Simulation summary

| compound | symmetry | case | method | shortest Co–Al separation, defect charge +1 [Å] | shortest Co–P separation, defect charge 0 [Å] |
|---|---|---|---|---|---|
| ordered Ga0.25Al0.75P | No. 215 | interstitial Co atom, alloy with an ordered atomic arrangement | HSE06 | 2.49 | 2.39 |